Calculated properties

[r2SCAN] Sc3ZrN3 [I-43m, No. 217]: shear modulus G = 115 GPa, elastic modulus = 280 GPa
[r2SCAN] Sc2RhAl [P4/mmm, No. 123]: shear modulus G = 40 GPa, elastic modulus = 106 GPa
[r2SCAN] TbMn4Si2 [Cmmm]: shear modulus G = 80 GPa, elastic modulus = 189 GPa
[r2SCAN] KGa3 [I-4m2, No. 119]: shear modulus G = 25 GPa, elastic modulus = 62 GPa
[r2SCAN] Zr3As [P42/n]: shear modulus G = 63 GPa, elastic modulus = 161 GPa
[r2SCAN+rVV10] La3Ni2Si2N3 [I4/mmm]: shear modulus G = 74 GPa, elastic modulus = 190 GPa
[r2SCAN+rVV10] Be2Ge2As3P [C2, No. 5]: shear modulus G = 62 GPa, elastic modulus = 148 GPa
[r2SCAN] Ta2Nb3Mo2 [I4mm]: shear modulus G = 45 GPa, elastic modulus = 127 GPa